- iridium replacing one titanium atom 2.8 Å below the C54 TiSi2(131) surface terminated by silicon and titanium, indices refer to a cell with a < b < c: rev-vdW-DF2 vertical offset of Ir above the highest atoms of the clean substrate -3.04 Å, off-site displacement of Ir 0.23 Å, nearest Ir–Si separation 2.49 Å, Bader effective charge of Ir -1.28 e, largest atomic displacement in the host lattice 0.47 Å
- amorphous GeO2, reaction Ge-O + HCl → Ge-Cl + H-O of one molecule with one Ge-O bond, at one 1.74 Å bond picked as typical, with the attacked Ge bonded to 4 O, and the leaving O to 2 Ge at an angle of 126° to the bond: r2SCAN+rVV10 (remark: a learned potential made the glass; the attacked bond doesn't fully break) ΔZPE of reaction (vs. free molecule + bare glass) 0.14 eV
- SiOₓ (amorphous, x = 1.5, cell formula Si44O66), reaction Si-O + H2 → Si-H + H-O of one molecule with one Si-O bond, at one 1.63 Å bond picked as typical, with the attacked Si bonded to 3 O and 1 Si, and the leaving O to 2 Si at an angle of 146° to the bond, in the product: r2SCAN+rVV10 (remark: the glass is a bond-switching model) Si(attacked)–O(leaving) distance 2.69 Å, r(Si_attacked–H_mol) for the molecule's attacking atom 1.48 Å, H···H distance (attacking atom of the molecule to transferred atom) 3.24 Å, r(leaving O···transferred H) 0.97 Å
- gas-phase transition state leading from CoCl2 and H2O to the oxidative-addition product CoH(OH)Cl2, on the doublet potential energy surface: ωB97X-D3(BJ) breaking oxygen–hydrogen bond distance 1.66 Å, Mayer bond order for the O-H bond being cleaved 0.21, d(Co–O) of the forming bond 1.75 Å, Mayer's bond order for the nascent cobalt-oxygen bond 0.95, d(Co–H) of the forming bond 1.43 Å, Mayer's bond order for the nascent cobalt-hydrogen bond 0.69
- water attack on the SiN_x model cluster Si(NH2)3-NH2 in the aqueous phase with rupture of the Si–N bond, +2 explicit H2O, pure H2O, associative, not the lowest path found: ωB97M-V/C-PCM//B3LYP-D4 (remark: this method missed its lab check; ωB97M-V's Si-N barriers are far below those from measured etch rates) maximum Gibbs energy rise from the reactants or any minimum to a later transition state at 25 °C 82.5 kJ/mol
- amorphous gallium-zinc oxide (1:1 Ga:Zn), Zn atom (bonded to 4 O; 3.93 Å from the defect) at an O vacancy holding one H (charge -1; as H on metal; the missing O was bonded to 2 Ga and 1 Zn; nearest metals Zn at 1.7 Å, Ga at 1.7 Å, Ga at 2.1 Å, Zn at 3.4 Å and Ga at 3.5 Å): DFT-r2SCAN (remark: not checked against measurements; a learned potential made the glass; metals trap two of the electrons; without the cell's charged background, about 0.2 eV higher per unit of positive charge; with the core hole its sign may differ) Zn 1s XPS binding energy shift (initial-state approximation) referenced to the mean of all Zn sites in the defect-free film 0.03 eV, initial-state contribution to the Zn 1s binding energy shift, referenced to the same atom with no defect present 0.03 eV
- SiH2Cl2* ⟶ SiHCl2* + H* on a 5.1 nm⁻² F-precovered, Si-terminated PtSi(011) surface (b < a < c), 1.58 nm² of surface per periodic cell: RPBE//rev-vdW-DF2 (remark: the reactant is unbound in this method, so this means little) activation barrier relative to the adsorbed reactant 0.88 eV
- amorphous indium-zinc oxide (5:1 In:Zn), O atom (bonded to 3 In and 1 Zn; 2.96 Å from the defect) at an O vacancy with one H 2.8 Å away (charge -1; as H on metal; the missing O was bonded to 3 In; the metals nearest to the vacant site are In at 1.5 Å, In at 1.9 Å, In at 2.3 Å, In at 2.8 Å and In at 3.4 Å): HSE06 on r2SCAN geometries (remark: such values missed their lab check; a learned potential made the glass; metals trap two of the electrons, and in HSE06 such forms are almost never as stable as charge +1) C_Q(¹⁷O) -3.13 MHz
- surface step Cu(dmap)2* → Cu(CH3N(CH3)CH2CH(CH2)O)(dmap)* + H* on the Al-terminated θ-CuAl2(001) surface with a precoverage of 2.7 CH3CH(CH2)CH3 per nm², 1.83 nm² cell, dmap: 1-dimethylamino-2-propoxide: r2SCAN+rVV10//rev-vdW-DF2 (remark: the same calculation in rev-vdW-DF2 missed its lab check on clean surfaces' barriers; the surface itself rearranges; the layer rearranges into a higher form than its reference, and a lower one may exist; the search may have missed a lower arrangement of the layer) activation barrier relative to the adsorbed reactant 2.04 eV
- ZnO, nearest-neighbor Cu_Zn–Mg_Zn pair, charge 0, spin 1/2, about C1 symmetry, nucleus: Cu with 4 O at 1.89 to 2.04 Å, part of the defect and with the most spin: r2SCAN on HSE06 geometries (remark: transition-metal guests' couplings missed their lab check; the orbital term is left out, and may be large) ⁶³Cu anisotropic hyperfine constant b (A∥ = a + 2b) 254 MHz
- gaseous PCl2(NHtBu), name: (tert-butylamino)dichlorophosphine: G0W0@ωB97X-D3(BJ)//ωB97X-D3(BJ) binding energy of occupied level 7, counted from the highest, with levels of like energy grouped 12.7 eV, binding energy of occupied level 8, counted from the highest, with levels of like energy grouped 13.1 eV, binding energy of occupied level 9, counted from the highest, with levels of like energy grouped 13.6 eV, binding energy of occupied level 10, counted from the highest, with levels of like energy grouped 14.1 eV, binding energy of occupied level 11, counted from the highest, with levels of like energy grouped 14.2 eV, binding energy of occupied level 12, counted from the highest, with levels of like energy grouped 14.5 eV
- Ta(NH)Cl4* → TaCl4* + NH* on the N-terminated ε-TaN(10-11) surface: harmonic transition-state theory on r2SCAN+rVV10//rev-vdW-DF2 (remark: the same calculation in rev-vdW-DF2 missed its lab check on barriers; a bond is so stretched that an adsorbate may be little more than its pieces; the saddle has no imaginary mode on a rigid slab; the barrier may be too low, as DFT didn't follow the whole path) log10 of the forward rate constant in s⁻¹ at 200 °C 2.3, log10 of the forward rate constant in s⁻¹ at 300 °C 4.1, log10 of the forward rate constant in s⁻¹ at 400 °C 5.3
- GaN (wurtzite), Ca content 4.17% and Ge content 4.17% of cation sites, zero pressure, one Ga44Ca2Ge2N48 SQS: r2SCAN+rVV10 V per cation 23.02 Å3, lattice parameter ratio c/a 1.626, u_avg (wurtzite internal parameter) 0.3772
- N substituting for O near the SiO2/GaN interfaces on both polar faces, N-face (000-1) GaN/a-SiO2 interface 2, site 6.0 Å into the SiO2, bonded to 2 Si: DFT-HSE06 (remark: one site in one model; this method missed its lab check) U_eff (q = 0) 2.40 eV
- Al(111) clean surface, reaction F* + H* → HF (ligand's removal by adsorbed hydrogen; following HF → F* + H*), cell cross-section 1.10 nm² parallel to the surface: transition-state theory on rev-vdW-DF2//r2SCAN+rVV10 (remark: not checked against measurements) log10(k/s⁻¹) at 100 °C -4.1, log10(k/s⁻¹) at 200 °C -0.5, log10(k/s⁻¹) at 300 °C 1.9, log10(k/s⁻¹) at 400 °C 3.6
- adsorbate-free AlN(10-10), etch step CCl4(g) → CCl3 (on 2 Al) + Cl (on 1 Al), where the CCl3 is held only through its Cl, with no bond from its C to the surface (CCl4 breaking its C-Cl bond), computational cell spanning 0.93 nm² in the surface plane: HSE06-D3(BJ)//r2SCAN+rVV10 (remark: not checked against measurements) E_ads of the reactant (negative if bound) -1.02 eV
- V_O defect in the vicinity of the interface between HfO2/SiO2 and Si0.75Ge0.25(001) coherently strained to Si, 0.3 Å into the Si0.75Ge0.25 from interface 1, the upper (001) face of Si0.75Ge0.25 against SiO2, total charge 0, reaction: Si-Si + H2S → Si-SH + H-Si: HISS (remark: one path at one site in one model; an end point may not be fully relaxed; not checked against measurements) energy of the reaction-path starting point relative to the neutral site and H2S at infinite separation -0.82 eV
- antiparallel bilayer of Sb2Te3 sliding from AbCaB CbAcB to AbCaB AcBaC stacking, stacking notation starts at the bottom, capitals mark anions: r2SCAN+rVV10 unit-cell parameter frozen at the single-layer value 4.263 Å
- surface decomposition of AlH(CH3)2* to Al(CH3)2* + H* on the Al termination of Ni2Al3(10-11): optB88-vdW//rev-vdW-DF2 (remark: this method puts whole depositions too far uphill) surface reaction energy ΔE, each adsorbate in its own cell 0.12 eV
- AlN in the NaCl (B1) structure containing 8.33% lithium and 16.7% silicon on the metal sites, zero pressure, one Al36Si8Li4N48 SQS: HSE06 on r2SCAN+rVV10 geometries (remark: the same calculation in r2SCAN+rVV10 missed its lab check) energy above the wurtzite phase 337.3 meV per formula unit
- HfSe2 (space group P-3m1), cleavage on the (10-10) plane, 1T polytype, cut between atomic planes 1.08 Å apart, with Se outermost on both sides: r2SCAN+rVV10 traction at a rigid opening displacement of 1.05 Å 10.3 GPa, traction at a rigid opening displacement of 1.4 Å 6.86 GPa, traction at a rigid opening displacement of 1.9 Å 3.61 GPa, traction at a rigid opening displacement of 2.6 Å 1.63 GPa, traction at a rigid opening displacement of 3.6 Å 0.63 GPa
- monoclinic ZrO2 (space group P21/c), N on O's site next to N on O's site, in its lowest form at each charge: DFT-r2SCAN (remark: not checked against measurements) relaxation volume (charge state +3, electron reservoir at the VBM) 3.5 Å3, relaxation volume for q = +3, E_F at the CBM 3.9 Å3
- amorphous W54N36O10, melt-quenched: DFT-PBEsol (remark: a learned potential made the glass) O–O distance of closest approach 2.37 Å, separation of the closest O–N pair 2.25 Å, separation of the closest O–W pair 1.86 Å, N–N distance of closest approach 2.44 Å, separation of the closest N–W pair 1.83 Å, W–W distance of closest approach 2.45 Å
- aqueous Si–N bond cleavage in Si(OH)3-NHSiF3 (Si3N4 cluster model) by H2O with the assistance of H3PO4, 1 M etchant, 3 more waters treated explicitly, associative channel: LC-ωPBE-D3(BJ)/SMD//B3LYP-D4 (remark: this method missed its lab check; ωB97M-V's Si-N barriers are far below those from measured etch rates) maximum Gibbs energy rise from the reactants or any minimum to a later transition state at 25 °C 73.4 kJ/mol, per-bond log10 TST rate (rate in s⁻¹) for 1 M etchant at T = 25 °C -0.1
- a regular O atom near the interface of amorphous SiO2 on β-Ga2O3(-201), 0.4 Å into the amorphous SiO2 from interface 1, total charge +1, reaction: O-H → H on another O, sought towards the channel's middle: r2SCAN + transition-state theory with a kT/h prefactor (remark: one path at one site in one model; not checked against measurements) log10 of the ZPE-corrected reverse rate constant in s⁻¹ at 125 °C 9.2, log10 of the ZPE-corrected reverse rate constant in s⁻¹ at 400 °C 11.0
- hexagonal Ti2AlC (space group P63/mmc), vanadium interstitial: DFT-r2SCAN (remark: not checked against measurements) solution energy of V relative to bulk V 1.92 eV
- gallium and yttrium co-doped AlN, hexagonal BN-like polymorph with planarity enforced, 8.33% and 8.33% of cation sites respectively, zero pressure, one Al40Ga4Y4N48 SQS: DFT-PBEsol (remark: not checked against measurements) unit-cell parameter a 3.366 Å, unit-cell parameter c 4.265 Å
- GaN, nearest-neighbor B_Ga–N_i pair, charge 0, Cs symmetry, local vibrational mode: the 10th highest of 10, in a phonon gap: DFT-r2SCAN (remark: its lab check passed, but had no case like this) harmonic wavenumber shift Δν for ¹⁵N-for-¹⁴N substitution at the defect's nitrogen atom -2.5 cm^-1, isotopic shift Δν in the harmonic approximation (¹⁰B relative to ¹¹B at the B atom of the defect) 1.3 cm^-1
- bare Ir(111), band of the skeletal bend at N bonded to two C and two Ir (mixed with the skeletal bend at Ir bonded to 9 Ir and N; the 3rd highest in wavenumber of 3 such; one mode per cell) at the reacting site after the step Ti(NMe2)4 → Ti(NMe2)3* + NMe2*, 1.0 nm² cell: DFT-PBEsol (remark: such values missed their lab check in r2SCAN+rVV10; the product may have lower forms) ω_harm 332 cm^-1
- amorphous indium-zinc oxide (2:1 In:Zn), O atom (bonded to 2 In and 1 Zn at 2.01 to 2.15 Å), quenched structure 6, no defects: LAK on r2SCAN geometries (remark: such values missed their lab check; a learned potential made the glass) C_Q(¹⁷O) 4.81 MHz
- beta-Ga2O3, nearest-neighbor Fe_Ga–Zr_Ga pair, charge +1, spin 5/2, on the Ga site with 6 O at a mean 2.00 Å and the Ga site with 6 O at a mean 2.00 Å, about C1 symmetry, nucleus: Fe with 6 O at 1.92 to 2.18 Å, part of the defect and with the most spin: r2SCAN on HSE06 geometries (remark: transition-metal guests' couplings missed their lab check; the orbital term is left out, and may be large) A_iso(⁵⁷Fe) -16.8 MHz, axial component T of the ⁵⁷Fe hyperfine tensor (A∥ = a_iso + 2T) 0.12 MHz
- antipolar orthorhombic (Pbca) Hf0.75Zr0.25O2 with Ti on 6.25% of the cation sites, stress-free, one quasi-random Hf23Zr7Ti2O64 cell: r2SCAN+rVV10 V per cation 32.73 Å3